{"compound": "1L-Bi2Te2Se/1L-SnS2", "method": "r²SCAN+rVV10 with HSE06 band edges", "conduction band step from SnS2 to Bi2Te2Se [eV]": -0.149}
{"compound": "1L-PtSTe/1L-PtS2", "method": "r²SCAN+rVV10 with HSE06 band edges", "conduction band step from PtS2 to PtSTe [eV]": 0.260}
{"compound": "HfSe2 on MoTe2", "method": "r²SCAN+rVV10 with HSE06 band edges", "conduction band step from MoTe2 to HfSe2 [eV]": -0.952}
{"compound": "1L-MoTeS/1L-MoTe2", "method": "r²SCAN+rVV10 with HSE06 band edges", "conduction band step from MoTe2 to MoTeS [eV]": -0.885}
{"compound": "1L-WSSe/1L-ZrSSe", "method": "r²SCAN+rVV10 with HSE06 band edges", "conduction band step from ZrSSe to WSSe [eV]": 1.58}
{"compound": "1L-ZrNBr/1L-MoO3", "method": "r²SCAN+rVV10 with HSE06 band edges", "remark": "unreliable, as it has next to no gap", "conduction band step from MoO3 to ZrNBr [eV]": 1.94}
{"compound": "1L-PtSeS/1L-ZrS2", "method": "r²SCAN+rVV10 with HSE06 band edges", "conduction band step from ZrS2 to PtSeS [eV]": 0.378}
{"compound": "MoTeS on PtS2", "method": "r²SCAN+rVV10 with HSE06 band edges", "conduction band step from PtS2 to MoTeS [eV]": -0.447}